## NiSi (nickel monosilicide) in Pnma, random substitution of silicon by hafnium, 3.1 per 100 lattice sites, or 6% of the Si sites
DFT (PBEsol) results
remark: many defects may have changed form on relaxing
d_min(Hf–Hf): 2.97 Å
closest Hf···Si contact: 2.64 Å
closest Hf···Ni contact: 2.43 Å
d_min(Si–Si): 2.46 Å
closest Si···Ni contact: 2.19 Å
d_min(Ni–Ni): 2.38 Å